First-principles data

Task: estimate the PBEsol result for EuTl3 [Pm-3m].
Answer: current weighted mean free path at 300 K 6.5 nm and size of the currents spin polarisation 0.0 %

Task: estimate the PBEsol result for Fe3NiN [Pm-3m].
Answer: current weighted mean free path at 300 K 1.3 nm and currents spin polarisation towards the majority 16 %

Task: estimate the PBEsol result for Heusler Co2FeGe.
Answer: current weighted mean free path at 300 K 17 nm and currents spin polarisation towards the majority 96 %